Computed values

reaction Ru(acac)3* → Ru(acac)2* + acac* on Ru(0001) precovered with 1.3 acac per nm², 1.59 nm² cell, acac: acetylacetonate by optB88-vdW//rev-vdW-DF2 (remark: the same calculation in rev-vdW-DF2 missed its lab check on clean surfaces' barriers; the barrier may be too high, as the path starts above the reactants' lowest state; DFT didn't follow the whole path) => activation barrier relative to the adsorbed reactant 0.62 eV